Simulation summary

When lanthanum silver gold silicide (La<sub>2</sub>AgAuSi<sub>2</sub>) (No. 187) is calculated with DFT (r2SCAN), the reflectance (450 nm) is 39 %, the reflectance (550 nm) is 40 %, the reflectance (633 nm) is 45 % and the reflectance (650 nm) is 45 %.